| Compound | Space group | Theory | B0 [GPa] |
|---|---|---|---|
| orthorhombic BeZnS2 | #26 | DFT (PBEsol) | 87 |
| RbZnBiF6 | P312 | PET-MAD-S 1.6 (machine-learned potential) | 30 |
| HfTaCu | I4mm | PET-MAD-S 1.6 (machine-learned potential) | 143 |
| cubic FeCo3Mn4 | #229 | DFT (PBEsol) | 231 |
| orthorhombic Ag2SnSSe2 | #36 | PET-OMat-S (machine-learned potential) | 42 |
| tetragonal NaCa2AsO | #123 | PET-OMAD-S+D3(BJ) (machine-learned potential) | 66 |
| orthorhombic Y2InAl | #38 | DFT (PBEsol) | 64 |
| monoclinic GeSn2Se6 | #12 | rVV10 | 35 |
| tetragonal Hf4Nb4Ni3Pd | #107 | DFT (PBEsol) | 159 |
| hexagonal LaIrAl | #189 | DFT (PBEsol) | 111 |
| hexagonal W2P3 | #187 | PET-MAD-S 1.6 (machine-learned potential) | 189 |
| hexagonal KAgTe | #187 | PET-MAD-S 1.6 (machine-learned potential) | 27 |